| Crystal | Case | Method | Remark | Ground-state q_Bader(Zn) [e] | Zn Bader charge (core-hole state, incl. hole charge) [e] |
|---|---|---|---|---|---|
| clean wz-ZnO(10-10) surface | surface Zn atom (bonded to 3 O, and to Br of the adsorbate; level with the adsorbate-free surface's top heavy atom; Zn-O 1.94 to 2.08 Å, Zn-adsorbate Br 2.43 Å) beside reacted HBr (split into Br (on Zn) and H (on O)), areal coverage of 0.75 per square nanometer | r2SCAN on r2SCAN+rVV10 geometries | other products may be lower | 1.23 | 1.77 |